Simulation summary

[HSE06 on r²SCAN geometries] amorphous phase of InGaZnO₄ (270 K/ps quench), O vacancy (charge +1; the missing O was bonded to 2 Ga and 1 Zn; nearest metals Ga at 1.8 Å, Ga at 2.0 Å, Zn at 2.5 Å, Zn at 3.1 Å and In at 3.3 Å) (remark: not checked against measurements; a learned potential made the glass; this form is never the stable one in HSE06): standard deviation of the whole ESR pattern from In, Ga and H hyperfine splittings = 49.1 mT, standard deviation of the whole ESR pattern from In, Ga and H hyperfine splittings (without the nucleus that adds most) = 34.0 mT, participation ratio of the spin (as a share of a cell of about 170 atoms) = 0.051